DFT results

| Compound | Space group | System | Functional | Remark | Result |
|---|---|---|---|---|---|
| GaAs | F-43m | Zn on Ga's site at the Ga core of the perfect 60° dislocation, Burgers vector 1/2⟨110⟩, line along ⟨110⟩, glide plane (111), core structure: glide set, with a 5/7 ring and a single period, one defect per 16.0 Å of line | r²SCAN | - | nearest-neighbour distance of Zn in the bulk, charge state -1 2.43 Å; Lowdin charge of Zn, bulk defect in charge state -1 1.26 e |
| EtNH2 adsorbed on bare monoclinic ZrO2(-111) | - | coverage 0.75 per nm², intact | r²SCAN+rVV10 | - | adsorption energy E_ads (negative = exothermic) -1.57 eV |
| bare CoSi2(111), ending in a Si-Co-Si trilayer | - | Cl atom (bonded to Si and Co of the surface) of reacted GaCl3 (split into Cl2Ga (on Co and Si) and Cl (on Co and Si)), coverage 0.91 per nm² | r²SCAN ΔSCF on r²SCAN+rVV10 geometries | its lab check passed, but had no case like this; other products may be lower | EB(Cl 2p3/2) (EF = 0, calibrated to one experimental line) 198.78 eV |
| α-quartz GeO2 | P3121 | Hf on Ge's site next to Si on Ge's site, charge 0, C1 symmetry, local vibrational mode: the 8th highest of 9, in a phonon gap | r²SCAN | - | fraction of the mode's kinetic energy on one O atom 1.64 Å from the defect Si atom 0.24; fraction of the mode's kinetic energy on one O atom 1.63 Å from the defect Si atom 0.21; fraction of the mode's kinetic energy on one O atom 1.62 Å from the defect Si atom 0.19; fraction of the mode's kinetic energy on one O atom 1.61 Å from the defect Si atom 0.11; fraction of the mode's kinetic energy localized on the defect's Si atom 0.11 |